1. Zn3V2O8 in No. 2: OFR2 (remark: doubtful: it includes the strain energy of another functional's geometry) formation energy per atom -2.00 eV per atom
2. Pt2CuAl in Cmmm: PET-OMAD-S (machine-learned potential) V/N 13.6 Å^3/atom